Calculated properties

Within GGA-PBEsol, cubic Pu4Sb3P (Pm-3m) is found to have a density of 10.38 g/cm³, an average nearest-neighbor distance of 3.017 Å, a cell length a of 6.033 Å, a mean interatomic distance between antimony and its 6 nearest neighbouring atoms of 3.017 Å and a mean interatomic distance between phosphorus and its 6 nearest neighbouring atoms of 3.017 Å.